formula	symmetry	case	theory	remark	result
InAt3	C2/m	-	rVV10	-	hole mass (harmonic mean over directions) 0.991 m_e
Cu2Al2SeTe3	C2, No. 5	-	DFT (LDA)	-	hole mass (harmonic mean over directions) 0.237 m_e
Ga2Al2As3Sb	Cmm2, No. 35	-	PBEsol+D3(BJ)	-	hole mass (harmonic mean over directions) 0.115 m_e
PbGe3Se2Te2	Cm, No. 8	-	DFT-r2SCAN	doubtful	hole mass (harmonic mean over directions) 0.315 m_e
lithium lutetium sulfide (LiLuS2)	I4_1/amd, No. 141	-	LDA (VWN)	-	hole mass (harmonic mean over directions) 0.514 m_e
Fr2Ga2As2O	C2/m, No. 12	-	DFT-r2SCAN	doubtful	hole mass (harmonic mean over directions) 1.738 m_e
SrAlGaTe4	I222	-	TASK	doubtful	hole mass (harmonic mean over directions) 0.345 m_e
potassium lithium palladium chloride (KLiPdCl6)	P312, No. 149	-	DFT-PBEsol	-	hole mass (harmonic mean over directions) 4.185 m_e; shear modulus (Hill average) 6.72 GPa; Young's modulus (Hill average) 17.57 GPa; elastic constant C11 28.44 GPa; elastic constant C12 11.53 GPa
cadmium mercury beryllium sulfide (Cd2HgBeS4)	R3m, No. 160	-	DFT-PBEsol	-	hole mass (harmonic mean over directions) 0.323 m_e
indium gallium aluminum nitride (InGa3Al2N6)	Pmm2, No. 25	-	DFT-r2SCAN	-	hole mass (harmonic mean over directions) 0.659 m_e; shear modulus (Hill average) 105.2 GPa; Young's modulus (Hill average) 266.1 GPa; Poisson's ratio (Hill average) 0.265; Vickers hardness (empirical estimate) 15.88 GPa
SiSbH	R3m, No. 160	-	OFR2	doubtful	hole mass (harmonic mean over directions) 0.270 m_e
BeInAlSe3S	P1	-	DFT-r2SCAN	-	hole mass (harmonic mean over directions) 0.540 m_e; highest zone-centre vibration of the computed cell 505.6 cm⁻¹; energy of mixing from BeInAlSe4 and BeInAlS4 in the I-4 structure 3.754 meV/atom
MgCdC2N4	R-3m	1 + 1 superlattice	MS2	-	hole mass (harmonic mean over directions) 1.188 m_e
CsRb4Cl5	Immm	-	DFT-r2SCAN	doubtful	hole mass (harmonic mean over directions) 1.694 m_e
Li2CdGeSe4	I-42m, No. 121	-	PBEsol+D3	-	hole mass (harmonic mean over directions) 0.715 m_e
Sr2LaTaSe6	R-3	-	DFT-PBEsol	-	hole mass (harmonic mean over directions) 0.330 m_e; shear modulus (Hill average) 19.74 GPa; Young's modulus (Hill average) 52.56 GPa; elastic constant C11 90.54 GPa; elastic constant C12 46.41 GPa
SrZn2P2	P-3m1	-	rev-vdW-DF2	-	hole mass (harmonic mean over directions) 0.195 m_e
NaCaBi	F-43m	-	LDA (VWN)	-	hole mass (harmonic mean over directions) 1.636 m_e
cesium lithium zinc oxide (CsLiZnO2)	I-4m2, No. 119	-	DFT-HSE06	doubtful	hole mass (harmonic mean over directions) 2.585 m_e
SnGe2As3	Cm, No. 8	-	r2SCAN+D3(BJ)	-	hole mass (harmonic mean over directions) 0.383 m_e; highest zone-centre vibration of the computed cell 290.4 cm⁻¹; energy of mixing from GeAs and SnAs in the C2/m structure 16.20 meV/atom
NaTlSe2S	Cm, No. 8	-	DFT (LDA)	-	hole mass (harmonic mean over directions) 0.226 m_e
CsH2I	Pmmn, No. 59	-	r2SCAN+D3(BJ)	doubtful	hole mass (harmonic mean over directions) 1.735 m_e
scandium aluminum arsenide (ScAl4As5)	I-4, No. 82	-	DFT-PBEsol	-	hole mass (harmonic mean over directions) 0.530 m_e; shear modulus (Hill average) 24.16 GPa; Young's modulus (Hill average) 64.84 GPa; elastic constant C11 93.95 GPa; elastic constant C12 52.21 GPa
scandium aluminum nitride (Sc5Al3N8)	Immm, No. 71	-	DFT-r2SCAN	-	hole mass (harmonic mean over directions) 0.399 m_e